Computed values

Crystal & Symmetry & Theory & Remark & Formation energy from the elements [eV atom⁻¹] \\
\hline
BiSbTe$_4$ & P$\bar{6}$m2 & DFT (LDA) & doubtful: it includes the strain energy of another functional's geometry & 0.05 \\
ordered Nb$_{0.5}$Ta$_{0.5}$Si$_2$ & F222 & DFT (PBE) & - & -0.47 \\